First-principles data

The reaction Sb2(g) → Sb2* (adsorption of a growth species) on clean GaAs(110) (1.35 nm² cell) was studied in ωB97M-V//r2SCAN+rVV10 (remark: not checked against measurements; its electronic state is in doubt), where its energy of adsorption (negative when energetically favourable) equals -1.64 eV.